compound & space group & functional & result \\
\hline
BaCu2Ge2 & P4/nmm & DFT (r2SCAN) & 4p-projected electron count per Ge site in the occupied bands 3.4; Ge 4p-band center vs. EF (occupied states) -2.50 eV \\
C9H10N2O4S & P21 & r²SCAN+rVV10 & 2p-projected electron count per N site in the occupied bands 4.1; band center ε_2p − E_VBM of occupied N states -5.62 eV; 3p-projected electron count per S site in the occupied bands 3.8; band center ε_3p − E_VBM of occupied S states -2.98 eV \\